Computed values

barium telluride (Ba4Te3) (I-43d); r2SCAN+rVV10; density 5.60 g/cm³; energy above competing phases 83 meV/atom; cohesive energy 4.07 eV/atom; states at Fermi level 0.67 per eV per atom
ilmenite-type NiTiO3; r2SCAN+U; density 5.07 g/cm³; energy above competing phases -7 meV/atom [measured: density = 5.097 g/cm³]
scheelite-type AgTcO4; r²SCAN; density 5.52 g/cm³; energy above competing phases -154 meV/atom; cohesive energy 4.64 eV/atom
anatase-type ZrO2 (I41/amd); r²SCAN; density 4.75 g/cm³; energy above competing phases 48 meV/atom; cohesive energy 7.48 eV/atom [measured: ZrO2 (phase not stated): density = 5.68 g/cm³ (powder, 298 K), cohesive energy = 7.573 eV per atom (heats of formation)]